First-principles data

Within DFT (PBEsol), TiGe$_2$O$_6$ (space group C2) (ε_[001] = +1.5%, uniaxial) is found to have a volume of 15 Å³/atom.

ordered Rb$_{0.5}$Li$_{0.5}$TaO$_3$ (space group Amm2) was studied in MACE-MPA-0+D3(BJ) (machine-learned potential), where its volume equals 13 Å³/atom.

ordered Sn$_{0.125}$Si$_{0.375}$Ge$_{0.5}$ (space group Cm) was studied in PET-MAD-S 1.6 (machine-learned potential), where its volume equals 23 Å³/atom.

Within PBE+D3(BJ)-ATM, ordered Ba$_{0.5}$Sr$_{0.5}$HfO$_3$ (space group P4/mmm) (ε_[010] = -1%, uniaxial) is found to have a volume of 14 Å³/atom.

Within DFT (r2SCAN), TiTa$_3$Nb$_2$C$_3$ (space group Cm) (-1% isotropic strain within the (001) plane) is found to have a volume of 14 Å³/atom.

ordered PbZr$_{0.5}$Ti$_{0.5}$O$_3$ (space group P4mm) was studied in BLYP (remark: doubtful: it relaxed to a cell whose proportions differ from the given one's by over 8%), where its volume equals 15 Å³/atom.

Within PET-OMat-S (machine-learned potential), Hg$_4$Zn$_2$Se$_3$Te$_3$ (space group Pm) (+3% isotropic strain within the (100) plane) is found to have a volume of 32 Å³/atom.

Within DFT (r2SCAN), Co$_2$PBr (space group P$\bar{6}$m2) (-0.5% isotropic strain within the (0001) plane) is found to have a volume of 14 Å³/atom.